Formula & Symmetry & Functional & Hole mass (in the ab plane) [m_e] & Hole mass (along c) [m_e] \\
\hline
Sc$_3$GaO$_6$ & No. 148 & r²SCAN & 3.2 & 4.5 \\